DFT-HSE06 gives a C atom (bonded to 4 Si at 1.74 to 1.84 Å; 2.2 Å from the defect's centre; 1.8 Å into the 4H-SiC from the interface at the Si face (0001) of 4H-SiC) at a C dangling bond (backed by three Si, a C adatom over a second-layer C) (charge 0; spin moment 1 μB; 0.4 Å into the amorphous SiO2 from the interface at the Si face (0001) of 4H-SiC) in a stack of SiO2 on the polar faces of 4H-SiC (model 2) (remark: one small model of the interface) an intrinsic-atomic-orbital (IAO) charge of C (ground state) of -1.10 e. PBE0-D3(BJ)/SMD//B3LYP-D4 gives HF2⁻-induced splitting of the Si–O bond in the borosilicate glass model Si(OH)3-OB(OH)2 under aqueous conditions (3 additional explicit H₂O, etchant at 1 mol L⁻¹, associative reaction path) (remark: this method missed its lab check; the change with temperature is unreliable) a log10 of the Eyring rate per bond in s⁻¹ (80 °C, 1 mol/L of etchant) of 5.3. DFT-r2SCAN gives an In atom (bonded to 6 O; 3.69 Å from the defect) at an O vacancy holding one H (charge +1; as H on metal; the missing O was bonded to 2 In, 1 Ga and 1 Zn; nearest metals Zn at 1.8 Å, In at 2.0 Å, In at 2.1 Å, Ga at 2.8 Å and Ga at 3.5 Å) in amorphous In-Ga-Zn-O (In:Ga:Zn = 3:1:2) (remark: not checked against measurements; a learned potential made the glass; without the cell's charged background, about 0.2 eV higher per unit of positive charge; with the core hole its sign may differ) an initial-state In 1s binding-energy shift (relative to its element's mean in the defect-free film) of 0.01 eV and an initial-state In 1s binding-energy shift (relative to the same atom without the defect) of -0.15 eV. transition-state theory on r2SCAN+rVV10 gives the reaction [C4H9S]* + Hf(OtBu)4 → OtBu* + [C4H9S]Hf(OtBu)3 (Hf(OtBu)4 = tetrakis(tert-butoxo)hafnium) at a full inhibitor layer of butanethiol (bound by BuSH → C4H9S* + ½ H2; 5.7 per nm²) on clean Ru(0001) (surface cell area 1.57 nm², p = 10 Pa) (remark: not checked against measurements; a surface atom is drawn up, over an unknown barrier; an inhibitor lifts off the surface, over an unknown barrier; from a constrained structure, not a true saddle; the final products' energy is unknown; with estimated vibrations) a log10 of the net rate per site in s⁻¹, ignoring competing reactions (150 °C) of -93.6, a log10 of the net rate per site in s⁻¹, ignoring competing reactions (250 °C) of -76.8 and a log10 of the net rate per site in s⁻¹, ignoring competing reactions (350 °C) of -65.3. DD-RSH-CAM predicts that a carbon interstitial defect in alpha-Si3N4 (No. 159) (remark: a lower state may be missing; the carriers may be the host's own; a charge may not be stable; this method missed its lab check) has a transition level above valence band (+4/+2) of 0.60 eV and a transition level below conduction band (+4/+2) of 6.65 eV. CCSD(T)//ωB97X-D3(BJ) gives the gas-phase dissociative electron attachment e⁻ + SnH3(OiPr) → SnH3 + OiPr⁻ (remark: not checked against measurements) a thermochemical threshold energy at 0 K of 1.62 eV. LAK on r2SCAN geometries predicts that a Ga atom (bonded to 5 O; 3.13 Å from the defect) at interstitial H (charge -1; as a hydroxyl; nearest metals Zn at 2.4 Å, Zn at 2.5 Å, Zn at 2.8 Å, In at 2.9 Å and Ga at 2.9 Å) in amorphous In-Ga-Zn-O (In:Ga:Zn = 1:3:2) (remark: such values missed their lab check; a learned potential made the glass; metals trap two of the electrons, and in HSE06 such forms are almost never as stable as charge +1; the sign means little, as η is near 1) has a quadrupole coupling C_Q of ⁷¹Ga of -14.9 MHz. RPBE//rev-vdW-DF2 predicts that cleavage of bromine from surface-bound AlBr2Cl, with AlBrCl and Br both staying adsorbed, on Al3Ta(110) terminated by aluminum (remark: this method puts whole depositions too far uphill) has a reaction energy (each species adsorbed separately) of 0.26 eV. HSE06 on r2SCAN geometries predicts that an O atom (bonded to 2 In and 2 Ga; to 3 In and 1 Ga without the defect; 3.42 Å from the defect) at an O vacancy (charge 0; the missing O was bonded to 3 In and 1 Ga; nearest metals In at 1.7 Å, In at 2.0 Å, Ga at 2.2 Å, In at 2.7 Å and Ga at 3.3 Å) in amorphous indium-gallium oxide (2:1 In:Ga) (remark: such values missed their lab check; a learned potential made the glass; includes a lasting rearrangement of the glass) has a quadrupole coupling C_Q of ¹⁷O of -2.24 MHz. r2SCAN+rVV10 predicts that the perovskite phase of BaTiO3 ((111) epilayer with -2% biaxial strain, sp. gr. R3m) (remark: not checked against measurements) has an effective coordination number of Ti of 5.5, a largest displacement of Ti from its ideal site of 0.15 Å and a largest displacement of O from its ideal site of 0.01 Å. HSE06 on r2SCAN+rVV10 geometries predicts that m-phase Hf0.5Zr0.5O2 (P21/c) with a germanium content of 6.25% of all cations (+2% biaxial strain relative to the polar phase's (111) plane, lowest-energy orientation for this phase, one Hf15Zr15Ge2O64 SQS cell) (remark: not checked against measurements) has an energy relative to the polar Pca21 film of 6.8 meV per formula unit. HSE06 + Boltzmann transport with a constant mean free path predicts that C14 Laves phase Li2Ca (No. 194) (crystal structure from r2SCAN) (remark: the same calculation in r2SCAN missed its lab check; a component's sign depends on the scattering that is assumed) has an ordinary weak-field Hall coefficient at 295 K (negative if electron-like) (field along a) of -0.333 ×10⁻¹⁰ m³/C, an ordinary weak-field Hall coefficient at 295 K (negative if electron-like) (field along c) of -1.73 ×10⁻¹⁰ m³/C and an ordinary weak-field Hall coefficient at 295 K (negative if electron-like) (averaged over directions) of -0.798 ×10⁻¹⁰ m³/C.